compound & system & method & remark & optical effective mass along a (undoped host with as many electrons in rigid bands) [m_e] & optical effective mass along b (undoped host with as many electrons in rigid bands) [m_e] & optical effective mass normal to a and b (undoped host with as many electrons in rigid bands) [m_e] \\
\hline
monoclinic β-Ga₂O₃ (C2/m) with 1.67% of the Ga atoms replaced by Ta (6.3×10²⁰ cm⁻³) & charge-neutral periodic doping, site bonded to 6 oxygen atoms, cell fixed to the undoped r2SCAN lattice, no spin-orbit interaction & r²SCAN & the same calculation in HSE06 missed its lab check & 0.398 & 0.391 & 0.382 \\
monoclinic β-Ga₂O₃ (C2/m) with 2.5% of the Ga atoms replaced by Sn (9.5×10²⁰ cm⁻³) & charge-neutral periodic doping, site bonded to 6 oxygen atoms, cell fixed to the undoped r2SCAN lattice, no spin-orbit interaction & HSE06 on r²SCAN geometries & this method missed its lab check & 0.424 & 0.410 & 0.405 \\
β-Ga2O3 (C2/m) with Zr on 2.5% of the Ga sites (9.5×10²⁰ cm⁻³) & periodic array of neutral dopants, site beside 6 O, at the undoped r2SCAN lattice, no spin-orbit coupling & LAK on r²SCAN geometries & the same calculation in HSE06 missed its lab check & 0.436 & 0.425 & 0.419 \\
β-Ga₂O₃ (C2/m) with substitutional Zr_Ga at a concentration of 3.2×10²¹ cm⁻³ (8.33% of Ga sites) & charge-neutral periodic doping, site bonded to 6 oxygen atoms, cell fixed to the undoped r2SCAN lattice, no spin-orbit interaction & LAK on r²SCAN geometries & the same calculation in HSE06 missed its lab check & 0.614 & 0.578 & 0.570 \\
β-Ga₂O₃ (C2/m) with substitutional Sn_Ga at a concentration of 1.6×10²¹ cm⁻³ (4.17% of Ga sites) & periodic neutral impurity centers of C_1h symmetry, 6 O in the first coordination shell, pristine r2SCAN lattice vectors, non-SOC calculation & TASK on r²SCAN geometries & the same calculation in HSE06 missed its lab check & 0.517 & 0.482 & 0.480 \\
β-Ga2O3 (C2/m) with Ce on 8.33% of the Ga sites (3.2×10²¹ cm⁻³) & periodic array of neutral dopants, site beside 6 O, at the undoped r2SCAN lattice, no spin-orbit coupling & LAK on r²SCAN geometries & the same calculation in HSE06 missed its lab check; dopant states pin the Fermi level, so the carrier count is an estimate & 0.345 & 0.343 & 0.333 \\
monoclinic β-Ga₂O₃ (C2/m) with 1.11% of the O atoms replaced by H (6.3×10²⁰ cm⁻³) & neutral dopant in a periodic supercell, site coordinated by 3 Ga (1 tetrahedral), undoped r2SCAN lattice parameters, C_s site symmetry, without SOC & r²SCAN & the same calculation in HSE06 missed its lab check; another form is close in energy, and other methods may prefer it & 0.398 & 0.391 & 0.382 \\
β-Ga₂O₃ (C2/m) with substitutional H_O at a concentration of 1.6×10²¹ cm⁻³ (2.78% of O sites) & neutral dopant in a periodic supercell, site coordinated by 3 Ga (1 tetrahedral), undoped r2SCAN lattice parameters, C_s site symmetry, without SOC & TASK on r²SCAN geometries & the same calculation in HSE06 missed its lab check; another form is close in energy, and other methods may prefer it & 0.517 & 0.482 & 0.480 \\
β-Ga2O3 (C2/m) with Ti on 4.17% of the Ga sites (1.6×10²¹ cm⁻³) & periodic array of neutral dopants, site beside 6 O, at the undoped r2SCAN lattice, site symmetry m, no spin-orbit coupling & LAK on r²SCAN geometries & the same calculation in HSE06 missed its lab check; dopant states pin the Fermi level, so the carrier count is an estimate & 0.293 & 0.297 & 0.279 \\
β-Ga₂O₃ (C2/m) with substitutional Br_O at a concentration of 1.6×10²¹ cm⁻³ (2.78% of O sites) & periodic array of neutral dopants, site beside 3 Ga (1 of them tetrahedral), at the undoped r2SCAN lattice, no spin-orbit coupling & LAK on r²SCAN geometries & the same calculation in HSE06 missed its lab check; forms that distort the whole host were lower & 0.498 & 0.478 & 0.475 \\
monoclinic β-Ga₂O₃ (C2/m) with 1.67% of the Ga atoms replaced by Sn (6.3×10²⁰ cm⁻³) & periodic neutral impurity centers of C_1h symmetry, 6 O in the first coordination shell, pristine r2SCAN lattice vectors, non-SOC calculation & LAK on r²SCAN geometries & the same calculation in HSE06 missed its lab check & 0.400 & 0.393 & 0.386 \\
β-Ga₂O₃ (C2/m) with substitutional Hf_Ga at a concentration of 1.6×10²¹ cm⁻³ (4.17% of Ga sites) & periodic neutral impurity centers of C_1h symmetry, 6 O in the first coordination shell, pristine r2SCAN lattice vectors, non-SOC calculation & r²SCAN & the same calculation in HSE06 missed its lab check & 0.501 & 0.479 & 0.475 \\
β-Ga2O3 (C2/m) with F on 1.11% of the O sites (6.3×10²⁰ cm⁻³) & periodic array of neutral dopants, site beside 3 Ga (1 of them tetrahedral), at the undoped r2SCAN lattice, site symmetry m, no spin-orbit coupling & LAK on r²SCAN geometries & the same calculation in HSE06 missed its lab check; another form is close in energy, and other methods may prefer it & 0.400 & 0.393 & 0.386 \\
monoclinic β-Ga₂O₃ (C2/m) with 1.67% of the O atoms replaced by F (9.5×10²⁰ cm⁻³) & neutral dopant in a periodic supercell, site coordinated by 3 Ga (1 tetrahedral), undoped r2SCAN lattice parameters, C_s site symmetry, without SOC & TASK on r²SCAN geometries & the same calculation in HSE06 missed its lab check; another form is close in energy, and other methods may prefer it & 0.456 & 0.433 & 0.427 \\
β-Ga₂O₃ (C2/m) with substitutional Cl_O at a concentration of 3.2×10²¹ cm⁻³ (5.56% of O sites) & periodic array of neutral dopants, site beside 3 Ga (1 of them tetrahedral), at the undoped r2SCAN lattice, no spin-orbit coupling & LAK on r²SCAN geometries & the same calculation in HSE06 missed its lab check & 0.614 & 0.578 & 0.570 \\
β-Ga₂O₃ (C2/m) with substitutional Br_O at a concentration of 3.2×10²¹ cm⁻³ (5.56% of O sites) & periodic array of neutral dopants, site beside 3 Ga (1 of them tetrahedral), at the undoped r2SCAN lattice, no spin-orbit coupling & LAK on r²SCAN geometries & the same calculation in HSE06 missed its lab check; forms that distort the whole host were lower & 0.614 & 0.578 & 0.570 \\
β-Ga₂O₃ (C2/m) with substitutional Hf_Ga at a concentration of 3.2×10²¹ cm⁻³ (8.33% of Ga sites) & charge-neutral periodic doping, site bonded to 6 oxygen atoms, cell fixed to the undoped r2SCAN lattice, no spin-orbit interaction & r²SCAN & the same calculation in HSE06 missed its lab check & 0.625 & 0.583 & 0.574 \\